Calculated properties

Calculations on Cl substituting for C (site 2 of 3) in Ti8C5 (R-3m) (20% Cl) with PBEsol yield a density of states N(E) averaged over approximately E_F ± 0.4 eV of 0.513 states/eV per atom. With LDA, we obtain for FeScSi (P6̄2m) a net magnetization of 0.0 μB/atom. Calculations on the (110) surface of FeCoSb4 (P2/m) (11.2 Å film) with HSE06 (remark: doubtful) yield a WF of 4.7 eV. With PBEsol, we obtain for Hf5SnSb2 (I4/mcm) an elastic stiffness c33 of 197.8 GPa, an elastic stiffness c44 of 36.82 GPa, a ν_VRH of 0.315, a polycrystalline longitudinal sound velocity of 4.013 km s⁻¹, a polycrystalline shear wave velocity of 2.084 km s⁻¹ and a Θ_D (elastic) of 251.8 K. Calculations on Ta4W3Ir (Pmmm) with r2SCAN yield a cell length a of 3.235 angstrom, a b-axis length of 4.540 angstrom and a c-axis lattice parameter of 9.050 angstrom. With r2SCAN, we obtain for the (112̄0) face of NbTaHf (P3m1) (11.7 Å thick) a density of states N(E) averaged over approximately E_F ± 0.2 eV of 1.323 states/eV per atom. With r2SCAN, we obtain for the neutral point defect Te_Ni in NiTeO₂ (R3̄m) (32-site supercell) an average outward relaxation of the first-neighbor shell around the defect of -0.011 angstrom and a largest displacement of a host atom of 0.154 angstrom. With LDA, we obtain for the neutral point defect V_Zn (site 4 of 5) in AlZn₇Sr₂ (P4̄m2) (30-site supercell) a density of states N(E) averaged over approximately E_F ± 0.4 eV of 0.489 states/eV per atom. Calculations on GaRuFe (Pm) with PBEsol (remark: doubtful: it relaxed to a cell whose proportions differ from the given one's by over 8%) yield a net magnetization of 0.4 μB/atom. With PBEsol, we obtain for Al₂CuNi₃ (Cmmm) a density of states N(E) averaged over approximately E_F ± 0.2 eV of 0.450 states/eV per atom, an isotropic shear modulus μ (Hill approximation) of 75.86 GPa, a Young's modulus E in the Hill approximation of 199.5 GPa, a ν_VRH of 0.315, a polycrystalline longitudinal sound velocity of 6.281 km s⁻¹ and a polycrystalline shear wave velocity of 3.264 km s⁻¹. Calculations on Co2AgZn9 (P4/mmm) with PBEsol yield a density of states N(E) averaged over approximately E_F ± 0.4 eV of 0.458 states/eV per atom. Calculations on PtY₅S₄ (I4/mmm) with r2SCAN yield a density of states N(E) averaged over approximately E_F ± 0.2 eV of 0.476 states/eV per atom. With PBEsol, we obtain for the (010) surface of NiTi (Pnma) (4.1 Å film) a WF of 4.4 eV. With PBEsol, we obtain for the neutral point defect V_Ge (next to 2 Ge and 2 Si) in Ge₃Si₂ (I4₁/amd) (Si-rich limit, 30-atom supercell) (remark: doubtful: a label or description may not fit the structure that was computed) a ΔE_f of 2.6 eV. With HSE06, we obtain for La2YLuO4Te2 (Amm2) a mean bond length at the Lu site for 4-fold coordination of 2.215 angstrom. Calculations on the (100) face of In₃N₂P (Imm2) (5.6 Å thick) with PBEsol yield an electron affinity (EA) of 4.5 eV.